Simulation summary

| Crystal | Symmetry | Case | Method | Remark | Result |
|---|---|---|---|---|---|
| (100)-oriented tetragonal MnCoCaGe2 surface | I-4m2 | 5.9 Å film | GAM | - | calculated Eg 0.00 eV |
| hexagonal Al3Pd2Ba | P6/mmm | silver at the palladium position, 1 in 12 | SCAN+rVV10 | doubtful: it includes the strain energy of another functional's geometry | substitution energy E_sub 1.24 eV |
| InAlSe2 | P-1 | (110) surface, 14.1 Å film | HISS | doubtful: it includes the strain energy of another functional's geometry | surface formation energy 0.34 J/m2 |
| monoclinic ZnCdMgO3 | P2/m | gallium at the zinc position (site 2 of 2), 25% Ga | PBEsol+D3 | - | calculated largest Eg near the Fermi energy 0.382 eV; calculated HOMO-LUMO energy gap ΔEHL 0.000 eV |
| Ta2VN3 | P-6m2 | O substituting for N (next to 6 Ta), 1 in 12 | GGA-PBEsol | - | substitution energy E_sub -0.69 eV |
| trigonal CuBaO6I | P312 | neutral lithium interstitial, 54-atom cell | r2SCAN+rVV10 | - | net spin magnetization integrated over the cell 11 μB; maximum local spin moment 0.998 μB |
| hexagonal Ga2Pd4YCa | P-6m2 | neutral calcium vacancy, 32-atom cell, from the pure elements | GGA-PBEsol | - | defect formation enthalpy ΔHf 3.39 eV |
| tetragonal K2Rb2OBr2 | I4/mmm | - | MVS | - | calculated Eg 1.82 eV |
| tetragonal Sn2Ni9Sb | I4/mmm | neutral nickel vacancy (site 3 of 4), 48-atom cell | r²SCAN | - | DOS within ~0.4 eV of EF 0.822 states/eV per atom |
| Sc5SiSe2S3 | C2/m | - | MACE-MPA-0 (machine-learned potential) | - | transverse elastic wave velocity in the polycrystal 3.642 km/s; Debye temperature from elastic constants 436.4 K |
| (110)-oriented tetragonal AgTi2Zr3 surface | P4/mmm | 6.5 Å film | GGA-PBEsol | - | work function φ 3.91 eV |
| (10-11)-oriented rhombohedral Sn4NiPd2 surface | R-3m | 3.6 Å film | HSE06 | doubtful | DOS within ~0.2 eV of EF 0.500 states/eV per atom |